Simulation summary

Al3ScN4 (space group Cm)
functional: r²SCAN
average distance from the Sc site to its 4 nearest neighbors: 2.061 Å

lutetium scandate (LuScO3) (space group C2/m)
functional: GGA-PBE
average distance from the Sc site to its 4 nearest neighbors: 2.099 Å